MgBePb2P4 (I-4) | r2SCAN+rVV10 (remark: doubtful: it includes the strain energy of another functional's geometry) | formation enthalpy: -0.12 eV/atom
monoclinic Sc2BiSbTe6 (Pm, No. 6) | TM (remark: doubtful: it includes the strain energy of another functional's geometry) | formation enthalpy: -0.72 eV/atom
PtAu15 (P-6m2) | r2SCAN | formation enthalpy: 0.01 eV/atom
orthorhombic BaCoSi2 (Pmmn, No. 59) | r2SCAN | formation enthalpy: -0.47 eV/atom